AlSeF7 [Cc] by HSE06 => computed min. direct gap 7.28 eV, computed E_g (with SOC) 7.24 eV
Zn2SnSb2 [C2/m] by r2SCAN+rVV10 => theoretical density 5.90 g cm⁻³, energy of cohesion 2.53 eV atom⁻¹, electronic density of states at the Fermi level N(E_F) 0.006 per eV per atom
GeRuO4 [Cmmm], no spin by r²SCAN => V/N 10 Å³/atom
VFe [Pm-3m] by r²SCAN => theoretical density 7.01 g cm⁻³, energy of cohesion 4.72 eV atom⁻¹, electronic density of states at the Fermi level N(E_F) 0.814 per eV per atom
Sc2Sn3N4 [R-3m] by r2SCAN+rVV10 => V/N 15 Å³/atom
ThFe3Ni2 [P6/mmm] by r2SCAN with spin-orbit coupling, self-consistent => self-consistent r2SCAN magnetocrystalline anisotropy constant K -2.48 MJ/m³, self-consistent r2SCAN magnetic anisotropy energy per magnetic atom -0.460 meV
YIn3O3 [P3m1], no spin by r²SCAN => theoretical density 6.35 g cm⁻³, energy of cohesion 4.83 eV atom⁻¹, electronic density of states at the Fermi level N(E_F) 0.104 per eV per atom
LaMoN3 [P31c] by r²SCAN => high-frequency dielectric constant ε_∞ (r2SCAN) 9.76